Calculated properties

vdW-DF run on Ca3Cu4In2 (C2/m, no. 12) (remark: doubtful: it includes the strain energy of another functional's geometry) finished: formation energy from the elements = -0.23 eV atom⁻¹